Calculated properties

Sn2IrLi in No. 225 (wavelength: 633, thickness: 10) was studied in PBEsol, from the optical spectrum, where its plasma frequency of the Drude term equals 5.08 eV. ordered Ba0.5Sr0.5Bi in No. 51 was studied in r²SCAN, from the optical spectrum, where its plasma frequency of the Drude term equals 3.92 eV. Th2NaSe6 in No. 25 was studied in r²SCAN+rVV10, from the optical spectrum, where its plasma frequency of the Drude term equals 4.04 eV. Within r²SCAN, from the optical spectrum, PdTe in P4/nmm is found to have a plasma frequency of the Drude term of 5.01 eV. Within r²SCAN, from the optical spectrum, HfMoSi in Pnma is found to have a plasma frequency of the Drude term of 3.09 eV. Within r²SCAN, from the optical spectrum, Hf3ZrSn2C2 in P3m1 is found to have a plasma frequency of the Drude term of 5.00 eV. Within r²SCAN+rVV10, from the optical spectrum, InSnTe2 in R-3m is found to have a plasma frequency of the Drude term of 4.75 eV. Within r²SCAN+rVV10, from the optical spectrum, Bi4Li2Na3 in No. 139 is found to have a plasma frequency of the Drude term of 6.91 eV.